Simulation summary

r2SCAN ΔSCF on r2SCAN+rVV10 geometries gives a surface F atom (bonded to Hf; accepting an H bond from O; 1.6 Å below the adsorbate-free surface's top heavy atom) beside intact adsorbed iPrOH on amorphous HfO₂ bearing 6.7 fluorine atoms per square nanometer (θ = 0.84 nm⁻²) (remark: its lab check passed, but had no case like this; one small patch, and a learned potential made the glass; the surface is metastable, as it has a lower form; a bond of the surface opens) a F 1s binding energy (referenced to the vacuum level of the adsorbate-free surface, calibrated to one measured line) of 690.81 eV. rev-vdW-DF2 predicts that Mo(acac)3 adsorbed on Mo(110) precovered with 4.6 CH3 per nm² (1.75 nm² cell, acac: acetylacetonate) has a r_max(Mo–O), adsorbate-internal bonds of 2.12 Å and a r_max(C–O), adsorbate-internal bonds of 1.42 Å. RPBE//r2SCAN+rVV10 predicts that the removal of one surface atom as H2O(g) on hydroxylated MgO(111), with 13.1 bridging OH per nm², after adsorbing 2.2 HCl per nm² (0.92 nm² cell) (remark: not checked against measurements; an upper bound) has a removal energy at the easiest site found, with any ligands taken from the surface of 0.56 eV. r2SCAN+rVV10 gives the band of the O-H stretch of OH bonded to Ga and Si (one mode per cell) at the reacting site after the step Ga-O-H* + HfCl4 → Ga-O-HfCl3* + HCl (earlier: GaMe3 binds at O-H and loses Me as CH4, then H2O replaces the grafted group's Me with OH, releasing CH4 (twice)) on Q³ α-cristobalite SiO₂(101) surface (4.9 SiOH nm⁻²) (1.6 nm² supercell) (remark: the product may have lower forms) a mean bond distance of the stretching bonds of 0.967 Å and a Cartesian harmonic force constant k coupling the two atoms along their bond of 47.2 eV/Å². HSE06 predicts that the Y_{La}-Y_{La} complex in A-La₂O₃ (minimum-energy configuration at every charge state) (remark: the supercell may bias an open shell's anisotropy; its two charges lie on unlike sites or axes; not checked against measurements) has a thermodynamic transition level ε(0/-1) relative to the valence band maximum at a hydrostatic volumetric strain of -1.5% of 5.222 eV, a thermodynamic transition level ε(0/-1) relative to the valence band maximum at a hydrostatic volumetric strain of +1.5% of 5.162 eV, a (0/-1) charge transition level above the VBM at -2% biaxial strain in the (001) plane of 5.287 eV, a (0/-1) charge transition level above the VBM at +2% biaxial strain in the (001) plane of 4.965 eV, a defect level E(0/-1) − E_v in the most stable orientation, uniaxially stressed along [100] to -1% strain of 5.160 eV and a defect level E(0/-1) − E_v in the most stable orientation, uniaxially stressed along [100] to +1% strain of 5.157 eV. r2SCAN on r2SCAN+rVV10 geometries predicts that a C atom (bonded to 2 H, C and Zn, and to Zr of the surface) of intact adsorbed ZnEt2 on hydroxylated monoclinic ZrO2(-111), with 4.5 bridging OH per nm² (coverage 0.75 per nm²) (remark: a bond of the surface opens) has a net Bader charge of the carbon atom in the ground state of -0.35 e, a Bader charge on C in the core-hole state, including the charge of the hole of -1.17 e and a Bader electrons gained by the adsorbate upon core-hole creation (overestimates the charge transfer) of 0.21. r2SCAN with a full core hole gives an O atom (neighbours Zn at 1.93 Å (which has 4 O), Zn at 2.12 Å (4 O), In at 2.12 Å (5 O), In at 2.24 Å (6 O)) in amorphous In-Zn oxide (In:Zn = 2:1) (defect-free, quenched sample 6, 1 eV broadening, energy scale calibrated to ZnO's measured peak) (remark: not checked against measurements; a learned potential made the glass) an O K-edge XAS peak cross-section (1st of 2 peaks) of 1.15 Mb and an O K-edge absorption cross section at the 2nd of 2 peaks of 0.82 Mb. r2SCAN gives K on Zr's site in ZrC (space group Fm-3m) a Bader charge on K of 0.60 e, a K magnetic moment of 0 μB, a relaxation volume of 8.8 Å^3 and a minimum K-C distance of 2.53 Å.